Q: What does r²SCAN on r²SCAN+rVV10 geometries give for a surface Ru atom (bonded to O and 9 Ru, and to O of the adsorbate; 1.1 Å below the adsorbate-free surface's top heavy atom) beside the adsorbed product of the step MeOH → OMe* + H* (MeOH dissociates at a bond to H) on Ru(0001)-(2×2) with 0.25 ML of O in hcp sites (coverage 0.99 per nm²) (remark: the product may have lower forms)?
A: The ground-state Bader charge of Ru is 0.37 e and the final-state Bader charge of Ru, including the core-hole charge is 0.05 e.